Calculated properties

Formula & Space group & Method & Mass density [g/cm^3] & Signed distance to the hull of all other phases (positive above) [meV atom⁻¹] & Energy of cohesion [eV atom⁻¹] & Total DOS at the Fermi energy [per eV per atom] \\
\hline
TiNiIr$_2$ & P4/mmm, tetragonal & r2SCAN & 15.24 & 3 & 6.56 & 0.53 \\